Calculated properties

formula; space group; theory; result
RbNiSbF6; P3; r²SCAN+U shifted to the HSE06 gap; "ordinary refractive index at 589 nm 1.60; refractive index nc at 589 nm 1.53"
K3YPu2Te6; C2/m; r²SCAN+rVV10 shifted to the HSE06 gap; "refractive index at 589 nm normal to the ab plane 2.38; a-axis refractive index at 589 nm 2.72; real part of the refractive index for E ∥ b at 589 nm 2.81"
C8H8Cl2N2; P2_1/c; r²SCAN+rVV10 shifted to the HSE06 gap; "refractive index n at 589 nm for polarisation normal to (100) 1.62; refractive index nc at 589 nm 1.89; real part of the refractive index for E ∥ b at 589 nm 2.00"
manganese hafnium sulfide (Mn2HfS4); P4_122; r²SCAN shifted to the HSE06 gap; "ordinary refractive index at 589 nm 2.95; refractive index nc at 589 nm 2.93"
CdSO3; P2_1/c; r²SCAN shifted to the HSE06 gap; "index of refraction at 589 nm for light polarized 46° from the c-axis 1.80; real part of the refractive index for E ∥ b at 589 nm 1.84; n(589 nm) at 41° from the a axis 1.86"
manganese fluoride (Mn7F18); P-1; r²SCAN+U shifted to the HSE06 gap; "index of refraction at 20° to the b-axis for a wavelength of 589 nm 1.52; n(589 nm) at 37° from the a axis 1.57; index of refraction at 589 nm for light polarized 39° from the c-axis 2.18"
C18H26Lu2N2O20; P-1; r²SCAN+rVV10 shifted to the HSE06 gap; "index of refraction at 50° to the b-axis for a wavelength of 589 nm 1.54; index of refraction at 40° to the b-axis for a wavelength of 589 nm 1.74; n(589 nm) at 38° from the a axis 1.76"
silver fluoride (Ag2F5); C2/m; r²SCAN shifted to the HSE06 gap; "n(589 nm) at 24° from the a axis 2.73; index of refraction at 589 nm for light polarized 60° from the c-axis 3.93; real part of the refractive index for E ∥ b at 589 nm 4.69"